Formula; System; Method; Remark; Vertical CTL (-1 → -2) referenced to the VBM of a-La2O3 [eV]; Reorganisation energy released in charge state -2 after vertical charge transition from -1 [eV]; Vertical CTL (-2 → -1) referenced to the VBM of a-La2O3 [eV]; Reorganisation energy released in charge state -1 after vertical charge transition from -2 [eV]; Total mass-weighted displacement, -1/-2 [amu^½ Å]
V_O defect in the interface region of a-La2O3 on a-SiO2; 3.3 Å into the amorphous SiO2 from interface 1, at a site bonded to 2 Si; HSE06; "one site in one model; a metastable level; not converged with the cell's size; this method missed its lab check; includes rebonding"; 4.78; 1.36; 2.08; 1.33; 4.3